Computed values

baddeleyite-type HfO2, C_O–N_O, minimum-energy configuration at every charge state; DD-r2SCAN (remark: not checked against measurements); transition level above valence band (+3/+2): 3.24 eV; pressure coefficient of the transition level's height above the valence band (+3/+2): -11 meV/GPa; pressure coefficient of the transition level's depth below the conduction band (+3/+2): 19 meV/GPa
rutile MgF2 (P42/mnm), W on Mg's site; DD-RSH-CAM (remark: spin-orbit coupling matters here, and is left out; less sure for a partly filled d or f shell; the carriers may be the host's own; a charge may not be stable; the host's gap may be too wide); transition level above valence band (+4/+3): 3.36 eV; transition level below conduction band (+4/+3): 10.85 eV; transition level above valence band (+3/+2): 4.45 eV; transition level below conduction band (+3/+2): 9.76 eV